Calculated properties

- Cd4Li3Mg (P-4m2): DFT (PBEsol) density of electronic states g(E) within roughly 0.2 eV on either side of the Fermi level 0.273 states/eV per atom
- CoGe2 (I4/mcm): RPA@r2SCAN enthalpy of formation -0.03 eV atom⁻¹
- LaMgPd2 (R-3m): vdW-DF-cx (remark: doubtful: it includes the strain energy of another functional's geometry) enthalpy of formation -0.71 eV atom⁻¹
- SrCo2O3 (Cmmm), +2.25% shear strain between [001] and [010]: r2SCAN meta-GGA (remark: doubtful) magnetic moment per atom 0.45 μ_B/atom